First-principles data

trigonal Cs₂LiCrI₆ in P3̄m1 by r2SCAN+SOC → E_MCA 0.17 meV per magnetic atom
cubic NbMnRuAl in F4̄3m by r2SCAN+SOC → E_MCA -0.14 meV per magnetic atom
Na2AgCrBr6 in R3 by r2SCAN+SOC → E_MCA -0.020 meV per magnetic atom
tetragonal V₂CrGa in P4₂/mmc by r2SCAN+SOC → E_MCA 0.019 meV per magnetic atom
Ni3Pt in Cmmm by r2SCAN+SOC → E_MCA 0.26 meV per magnetic atom, anisotropy field 9.8 T
orthorhombic SrIrO₄ in Cmc2₁ by r2SCAN+SOC → E_MCA 9.8 meV per magnetic atom
Co2Al in Cmcm by r2SCAN+SOC → E_MCA 0.021 meV per magnetic atom, anisotropy field 0.52 T
tetragonal MgNb₂Co₂ in P4/mbm by r2SCAN+SOC → E_MCA 0.17 meV per magnetic atom